We ran transition-state theory on rev-vdW-DF2//r2SCAN+rVV10 (no better than guessing on published processes) on the initial uptake of Mo(CO)6 after the inhibitor acetic acid (100 Pa; a layer with a one-molecule gap in each cell wherever it stays) on uncovered W(110) vs. NH2/NH-terminated amorphous Si3N4 (4.3 and 4.3 per nm² respectively) (partial pressure of the precursor: 10 Pa) (remark: this method missed its lab check on sticking probabilities; first steps on ideal surfaces, not a film's selectivity; one patch of a glass that a learned potential made; the slab has a lower form; this approach missed its lab check on selectivity; uptake on W(110) may be too low) and found that its log10[uptake rate on W(110) / uptake rate on Si3N4] at 150 °C is -14.7, its log10[uptake rate on W(110) / uptake rate on Si3N4] at 250 °C is -12.5 and its log10[uptake rate on W(110) / uptake rate on Si3N4] at 350 °C is -10.9.